| compound | space group | method | result |
|---|---|---|---|
| KMg4Mn6O15 | Im-3m, No. 229 | HSE06 | calculated spin-resolved band gap (one channel) 5.27 eV |
| Ba2Pt4GaGe3 | P-4m2 | r²SCAN | optical reflectivity R at 450 nm 46 %; optical reflectivity R at 550 nm 58 %; optical reflectivity R at 633 nm 61 %; optical reflectivity R at 650 nm 61 % |
| Rb2Ni3Te4 | Fmmm | r2SCAN+rVV10 | Ni–Te nearest-neighbor distance 2.49 Å; Rb–Te nearest-neighbor distance 3.76 Å |
| NiCm6Si2S14 | P3, No. 143 | r²SCAN | Ni-site μ_spin magnitude (incl. SOC) 1.40 μ_B; Cm spin moment magnitude (with SOC) 6.52 μ_B |
| BaLa4Sb5 | Immm, No. 71 | r2SCAN+rVV10 | unscreened Drude plasma energy 2.27 eV; minimum unscreened plasma energy over polarizations 2.02 eV; lowest bulk plasmon energy 12.84 eV; fraction of incident sunlight absorbed by an opaque specimen 65 %; visible light transmittance of a 10 nm film 51 %; spectral extent of optical hyperbolicity 0.00 eV |
| CuNiFe2Cr8S16 | R3m, No. 160 | r²SCAN | mean Bader basin volume V_Bader of Cu 13.8 Å3; mean Bader basin volume V_Bader of Ni 13.4 Å3; mean Bader basin volume V_Bader of Fe 12.4 Å3; mean Bader basin volume V_Bader of Cr 9.5 Å3; mean Bader basin volume V_Bader of S 22.3 Å3 |
| Ba2Cu3O6 | P2/m | r²SCAN | atomic volume 16 Å³ per atom |
| Sr2AgGa4Al3 | P-4m2 | r²SCAN | formation energy per atom -0.4 eV per atom |